amorphous In$_2$O$_3$, O atom (bonded to 4 In; 2.02 Å from the defect) at interstitial H (charge +1; as a hydroxyl; nearest metals In at 2.4 Å, In at 2.4 Å, In at 2.5 Å, In at 2.7 Å and In at 3.5 Å) by r²SCAN (remark: not checked against measurements; a learned potential made the glass; the structure isn't a minimum in HSE06; without the cell's charged background, about 0.2 eV higher per unit of positive charge; with the core hole its sign may differ) => initial-state O 1s binding energy relative to the average for oxygen in the defect-free film 0.13 eV, O 1s binding energy shift in the initial-state approximation, relative to the same atom without the defect 0.22 eV
a-Ga-Zn-O (cation ratio Ga:Zn = 1:5), O atom (neighbours Zn at 1.96 Å (which has 4 O), Zn at 1.99 Å (3 O), Zn at 2.06 Å (4 O), Zn at 2.10 Å (5 O); 2.49 Å from the defect) at an O vacancy (charge 0; the missing O was bonded to 1 Ga and 2 Zn; nearest metals Zn at 1.6 Å, Zn at 1.6 Å, Ga at 1.6 Å, Zn at 3.2 Å and Zn at 3.4 Å) by r²SCAN (remark: not checked against measurements; a learned potential made the glass; with the core hole its sign may differ) => initial-state O 1s binding energy relative to the average for oxygen in the defect-free film -0.12 eV, O 1s binding energy shift in the initial-state approximation, relative to the same atom without the defect 0.34 eV